Ta3Nb3C4N2 (Pm), +3% uniaxial strain along [001] | DFT (PBE) | electronic density of states near the Fermi level (within about 0.4 eV): 0.465 states/eV per atom | E_strain: 8.633 meV atom⁻¹ | uniaxial normal stress (compression negative): 7.777 GPa
Ag3As (P63cm), +4.5% biaxial strain parallel to (0001) | DFT (LDA) | electronic density of states near the Fermi level (within about 0.4 eV): 0.245 states/eV per atom
CoWP (Pnma), -0.5% uniaxial strain along [010] | DFT (PBEsol) | electronic density of states near the Fermi level (within about 0.4 eV): 0.623 states/eV per atom | E_strain: 0.277 meV atom⁻¹ | uniaxial normal stress (compression negative): -1.297 GPa
Bi3Ta2N3O4 (I-4m2) | DFT (r2SCAN) | electronic density of states near the Fermi level (within about 0.4 eV): 0.172 states/eV per atom
Lu2ScZn9 (P-3m1) | RPBE | electronic density of states near the Fermi level (within about 0.4 eV): 0.664 states/eV per atom
Ti6C5N (P-3m1) | LAK | electronic density of states near the Fermi level (within about 0.4 eV): 0.175 states/eV per atom
HfVTi2O8 (Cmm2), -0.5% biaxial strain parallel to (100) | DFT (PBEsol) (remark: doubtful: the average over energy may be far from the value at the Fermi level itself, and can even change the other way) | electronic density of states near the Fermi level (within about 0.4 eV): 0.282 states/eV per atom
TiRu3O8 (C2/m), ε_[001] = -3%, uniaxial | DFT (PBE) | electronic density of states near the Fermi level (within about 0.4 eV): 0.712 states/eV per atom
V2Pt2SSe7 (P3m1) | optB86b-vdW | electronic density of states near the Fermi level (within about 0.4 eV): 0.516 states/eV per atom | spin polarisation in the vicinity of the Fermi level: 67.33 % | largest local magnetic moment (spin contribution): 1.398 μ_B
Al4HfZrC5 (R3m), +2% biaxial strain parallel to (0001) | optB88-vdW | electronic density of states near the Fermi level (within about 0.4 eV): 0.157 states/eV per atom
BaNi2PAs (P4mm), spins antiparallel between neighbouring (100) planes | DFT (PBE) (remark: doubtful) | electronic density of states near the Fermi level (within about 0.4 eV): 0.709 states/eV per atom
CuNi4FeS8 (F-43m), on the lattice of CuCr4FeS8 | DFT (PBEsol) | electronic density of states near the Fermi level (within about 0.4 eV): 0.645 states/eV per atom | spin polarisation in the vicinity of the Fermi level: -22.59 % | largest local magnetic moment (spin contribution): 2.409 μ_B
Hf3TaNb2C6 (P-3m1), +2.4% biaxial strain parallel to (11-20) | DFT (PBE) | electronic density of states near the Fermi level (within about 0.4 eV): 0.305 states/eV per atom | E_strain: 23.71 meV atom⁻¹ | mean biaxial stress (tension positive): 13.38 GPa
SnSi5 (P-3m1) | DFT (PBE) | electronic density of states near the Fermi level (within about 0.4 eV): 0.093 states/eV per atom
Mo6CaS8 (R-3), -0.8% uniaxial strain along [0001] | GFN1-xTB (tight binding) | electronic density of states near the Fermi level (within about 0.4 eV): 0.560 states/eV per atom | E_strain: 0.609 meV atom⁻¹ | uniaxial normal stress (compression negative): -1.299 GPa
Ba3Ru2O7 (I4/mmm) | DFT (LDA) | electronic density of states near the Fermi level (within about 0.4 eV): 0.672 states/eV per atom | spin polarisation in the vicinity of the Fermi level: -0.35 %